Simulation summary

Ga2SeS (P-6m2), -1% uniaxial strain along [1-100]; PBE+D3(BJ); mean electron effective mass 0.17 electron masses
Zr2SrBaO6 (P4/mmm, #123), -1.6% (110) biaxial strain; PBE; strain normal to the (110) plane 1.113 %
NiPtFeCr (Pmm2, #25), +0.75% (100) biaxial strain; r2SCAN; longest distance from Fe to its first shell of neighbours 2.842 Å; strain normal to the (100) plane -0.443 %
Al2FeLa3O9 (Cmmm, #65); MACE-MPA-0 (machine-learned potential); bulk modulus 180 GPa